Calculated properties

transition-state theory on HSE06-D3(BJ)//r2SCAN+rVV10 gives the reaction O-[C5H13O2Si]* + HfCp2Me2 → O-Hf(C5H5)2Me* + [C5H13O2Si]Me (HfCp2Me2 = bis(cyclopentadienyl)dimethylhafnium) at a full inhibitor layer of trimethoxy(propyl)silane (bound by Si(nPr)(OMe)3 + H* → SiC5H13O2* + CH4O; 2.8 per nm²) on a-SiO2 with an OH site density of 4.1 sites/nm² (1.45 nm² supercell, gas pressure 10 Pa) (remark: not checked against measurements; from a constrained structure, not a true saddle; one patch of a glass that a learned potential made; the slab has a lower form; with estimated vibrations) an Arrhenius activation energy for reaction from the adsorbed state (250 °C) of 3.43 eV, a common logarithm of the forward reaction rate coefficient (per second, from the adsorbed state) at 250 °C of -20.9 and a log10 of the reaction probability per surface collision at 250 °C of -33.7.
r2SCAN on r2SCAN+rVV10 geometries predicts that an O atom (bonded to Ru, and to Zr of the surface; one of 2 alike) of intact adsorbed RuO4 on hydroxylated monoclinic ZrO2(-111) surface (4.5 bridging OH/nm²) (surface concentration Γ = 0.75 nm⁻²) (remark: a bond of the surface opens; less sure, as electrons probably drifted into a level that the hole pulls down) has a net Bader charge of the core-ionized oxygen atom, core-hole charge included of -0.59 e and an extra electrons in the adsorbate's Bader volumes with the core hole relative to the ground state (overestimate of charge transfer) of 0.49.
DFT-HSE06 gives a complex of an oxygen self-interstitial and an oxygen self-interstitial in HfZrO4 (hafnium zirconate) [#7] (polar orthorhombic phase, Hf and Zr in alternate (001) planes, charge +1, spin 1/2, about C1 symmetry, nucleus: Hf with 8 O at 2.05 to 2.36 Å, 2.19 Å from the atom with the most spin) (remark: this charge is never the stable one; the isotropic part lacks core polarization) a ¹⁷⁷Hf HFC principal value Aii (lowest in magnitude) of -8.50 MHz, a ¹⁷⁷Hf principal hyperfine coupling constant (middle by magnitude) of -8.91 MHz and a ¹⁷⁷Hf HFC principal value Aii (greatest in magnitude) of -9.72 MHz.
DFT-r2SCAN predicts that the V_Ti–H complex in TiSi2 (titanium disilicide) [#70] (H adjacent to 2 Si and 1 Ti) has a lowest of the three local vibrational mode energies of H (host atoms fixed) of 59 meV, an intermediate ħω of the three localized H modes in a rigid host lattice of 127 meV and a highest vibrational mode energy ħω of H (host atoms fixed) of 156 meV.
optB88-vdW on rev-vdW-DF2 geometries gives an ordered monolayer of the thiol C12H26S (R-SH → RS* + ½ H2, R = dodecyl) on bare Cu(111) (3.64 molecules per nm², 1 per cell) (remark: not checked against measurements; noisy by about 0.05 eV) a bare-substrate work function of 5.08 eV.
DFT-r2SCAN gives an O atom (bonded to 2 In and 2 Zn; 3.66 Å from the defect) at interstitial H (charge -1; as a hydroxyl; nearest metals Zn at 2.5 Å, Zn at 2.6 Å, Ga at 2.7 Å, Zn at 2.8 Å and Ga at 3.2 Å) in amorphous InGaZnO4 (cooled at 3 K/ps) (remark: such values missed their lab check; a learned potential made the glass; metals trap two of the electrons, and in HSE06 such forms are almost never as stable as charge +1; includes a lasting rearrangement of the glass) a C_Q (e²qQ/h) of ¹⁷O of 3.06 MHz and an asymmetry parameter of the nuclear quadrupole interaction of 0.43.
PBE0-D3(BJ)/SMD//B3LYP-D4 predicts that the aqueous cleavage of the Si-O bond of Si(C3H7)(OH)2-OSiH3 (a cluster model of a low-k film or a silane's monolayer) by acid hydrolysis with H3O⁺ (plus 3 explicit H2O, etchant conc. 1 M, proceeding associatively) (remark: this method missed its lab check; in ωB97M-V/SMD it lies below a neighboring minimum, so is no barrier from that side; probably too high, as the hydronium must stay beside the bond) has a free energy of activation from the separated reactants to the first transition state at 25 °C (Si–O bond formation with 2 hydrogen transfers) of 88.9 kJ mol⁻¹.
PBE0-D3(BJ)//ωB97X-D3(BJ) gives the gas-phase dissociative ionization e⁻ + SnMe3(vinyl) → SnMe3 + C2H3⁺ + 2 e⁻ (remark: not checked against measurements) a 0 K thermochemical threshold energy of 11.90 eV.
ωB97M-V with measured sublimation enthalpies and rev-vdW-DF2's formation energy of the solid gives the gas-to-solid reaction forming one MoSi2(s) from MoBr4(g) and 4 SiH4(g), with 2 SiBr2(g) and 8 H2(g) as by-products (remark: this method missed its lab check) a reaction enthalpy at 298 K of -2.22 eV.
r2SCAN+rVV10 + SOC predicts that free-standing 1T-HfSe2 monolayer with Cl at the Se site (remark: a shallow level, mostly set by the cell's size; depends on the cell's size; such values missed their lab check) has a trap level Et − Ev (+/0) of 0.59 eV, a trap depth Ec − Et (+/0) of 0.19 eV and an ε(+1/0) − E_vac of -5.12 eV.
DFT-PBEsol gives rutile TiO2 with 1 Al for Ti and 1 Ta for Ti in 8 formula units (lowest arrangement found, (001) film at 0% biaxial strain, space group Cm, the ideal rutile cell's axes a ≤ b, single domain at 0 K and fixed strain) (remark: the same calculation in r2SCAN+rVV10 missed its lab check; the cell is polar, so this may be a frozen ferroelectric's response; undoped rutile TiO2 comes out much too soft) a mean static relative permittivity of 119, an out-of-plane static dielectric constant of 108, a static dielectric tensor component εaa of 124, a b-axis static k value of 124 and a c-axis static κ of 108.
scalar-relativistic r2SCAN predicts that the H–P pair (neutral atoms, isolated) (lowest state found, φ defined by V(r) = (Z_1Z_2e²/4πε_0r)φ(r)) (remark: not checked against measurements) has a screening function χ at an internuclear separation of 0.25 Å of 0.292, a screening function χ at an internuclear separation of 0.3 Å of 0.248, a screening function χ at an internuclear separation of 0.35 Å of 0.214, a screening function χ at an internuclear separation of 0.4 Å of 0.186, a screening function χ at an internuclear separation of 0.45 Å of 0.161 and a screening function χ at an internuclear separation of 0.5 Å of 0.138.